crystal; space group; system; functional; result
tetragonal Ir2NaSi2; I4/mmm; -; r²SCAN; magnetization M 0.00 μ_B/atom
SrZr(BO3)2; R-3; -; GGA-PBE; magnetization M 0.00 μ_B/atom
monoclinic AgLi2F6; C2/m; -; r²SCAN; formation energy per atom -1.96 eV per atom
Os2MnSi; Fm-3m; -; r²SCAN; computed bandgap 0.00 eV
ZnGe2I6; Pm; -; r²SCAN+D4; formation energy per atom -0.39 eV per atom
tetragonal TiB4F3; P4/mmm; -; GGA-PBE; "D_calc 2.67 g/cm³; energy above the lowest-energy combination of other phases 1503 meV per atom; atomization energy per atom 4.52 eV per atom; Fermi-level density of states 0.57 per eV per atom"
tetragonal RuFeSr2O6; P4/mmm; -; r²SCAN; "maximum atomic magnetic moment μ_max 3.51 μ_B; saturation magnetisation μ_0M_s 0.00 T; spin polarization ratio at the Fermi energy (absolute value) 0.0 %; energy change from FM to the most stable non-FM ordering -8 meV per magnetic atom"
tetragonal FeAgSr2O6; I4/m; -; r²SCAN+U; "D_calc 5.91 g/cm³; energy above the lowest-energy combination of other phases 100 meV per atom; Fermi-level density of states 0.05 per eV per atom"
monoclinic OsAsSe; P21/c; -; HSE; computed minimum direct band gap 1.90 eV
cubic Al3Ni4Fe; Im-3m; -; r²SCAN; volume 11.7 A^3/atom
trigonal VMnNaO4; P-3; -; r²SCAN+U; D_calc 3.32 g/cm³
orthorhombic Cu2Cl3; Imm2; -; r²SCAN+rVV10; "maximum atomic magnetic moment μ_max 0.35 μ_B; saturation magnetisation μ_0M_s 0.11 T; spin polarization ratio at the Fermi energy (absolute value) 94 %; energy change from FM to the most stable non-FM ordering 13 meV per magnetic atom"
TlBa2O3Br; P-6m2; -; r²SCAN; formation energy per atom -2.13 eV per atom
tetragonal MoCrCoO6; P42nm; -; r²SCAN+rVV10; formation energy per atom -1.98 eV per atom
tetragonal Al4Mn8Y; I-4m2; -; r²SCAN; magnetization M 0.00 μ_B/atom
orthorhombic Li2NaCl3; Cmc21; ion: Na, by: vacancy; the learned potential PET-MAD (on structures that it relaxed and DFT didn't); activation energy for Na vacancy hopping (machine-learned force field) 0.21 eV
orthorhombic gadolinium chromite (GdCrO3); Pnma; -; GGA-PBE; "maximum atomic magnetic moment μ_max 6.78 μ_B; saturation magnetisation μ_0M_s 0.00 T; energy change from FM to the most stable non-FM ordering -49 meV per magnetic atom"
tetragonal AlZn2CuSe4; I-42m; -; r²SCANh; computed bandgap 2.18 eV
monoclinic Ta2HfO6F2; Cm; gap: HSE06, wavelength: 589, thickness: 500; r²SCAN with independent particles and HSE06's gap; independent-particle electronic dielectric constant 3.92
monoclinic Mn4CuO8; Cm; -; r²SCAN; "D_calc 5.13 g/cm³; atomization energy per atom 4.88 eV per atom"
MgSO4; I41/amd; -; an optimally tuned hybrid; computed bandgap 10.10 eV
rhombohedral MgCa2Li3; R-3m; -; r²SCAN+rVV10; formation energy per atom -0.05 eV per atom
Re2BeSi3; I41md; -; r²SCAN; volume 12.3 A^3/atom
ReF4; Fdd2; -; r²SCAN; magnetization M 0.00 μ_B/atom